Simulation summary

DFT-PBEsol gives AlTe in Fm$\bar{3}$m a density of electronic states g(E) within roughly 0.4 eV on either side of the Fermi level of 0.417 states/eV per atom.

DFT-r2SCAN predicts that Ti4CO2N in P4/mmm (1 + 1 superlattice) has a density of electronic states g(E) within roughly 0.4 eV on either side of the Fermi level of 0.510 states/eV per atom.

SCAN gives RhLaBN in P4/nmm a density of electronic states g(E) within roughly 0.4 eV on either side of the Fermi level of 0.200 states/eV per atom.

DFT-r2SCAN predicts that Hf$_{2}$ScP in Cmcm has a density of electronic states g(E) within roughly 0.4 eV on either side of the Fermi level of 0.751 states/eV per atom.

vdW-DF-cx predicts that YPtGe2 in Cmcm has a density of electronic states g(E) within roughly 0.4 eV on either side of the Fermi level of 0.340 states/eV per atom.

DFT-r2SCAN predicts that Cu$_{5}$Mn in Amm2 (remark: not the ground state) has a density of electronic states g(E) within roughly 0.4 eV on either side of the Fermi level of 0.389 states/eV per atom, a spin polarization near the Fermi level of -22.81 % and a largest on-site spin moment of 3.963 μ_B.

DFT-PBEsol predicts that Sn$_{2}$NiAuPd in P3m1 has a density of electronic states g(E) within roughly 0.4 eV on either side of the Fermi level of 0.389 states/eV per atom.

DFT-HSE06 predicts that Ni$_{2}$Co$_{2}$Nb$_{3}$Ta in Cm (2/2 SL) has a density of electronic states g(E) within roughly 0.4 eV on either side of the Fermi level of 0.493 states/eV per atom.

DFT (LDA) gives NiLi$_{4}$ in I4/mmm (remark: doubtful: the average over energy may be far from the value at the Fermi level itself, and can even change the other way) a density of electronic states g(E) within roughly 0.4 eV on either side of the Fermi level of 0.662 states/eV per atom.

MS-PBEl gives Mg$_{2}$AuAgY$_{4}$ in P4/nmm (2/2 SL) a density of electronic states g(E) within roughly 0.4 eV on either side of the Fermi level of 0.863 states/eV per atom.

DFT-PBEsol predicts that In$_{2}$Mg$_{4}$Rh$_{3}$Pt$_{3}$ in P4/mmm (1/1 SL) (remark: doubtful) has a density of electronic states g(E) within roughly 0.4 eV on either side of the Fermi level of 0.270 states/eV per atom.

AM05 predicts that Cu$_{4}$YLaLi$_{2}$P$_{4}$ in P$\bar{3}$m1 (2/2 SL) has a density of electronic states g(E) within roughly 0.4 eV on either side of the Fermi level of 0.104 states/eV per atom.